Calculated properties

Within r2SCAN+rVV10//rev-vdW-DF2, OCHC(C)CHO* → CCCHO* + HCO* on Ir(100) (remark: the same calculation in rev-vdW-DF2 missed its lab check) is found to have an activation barrier from the adsorbed reactant of 0.88 eV.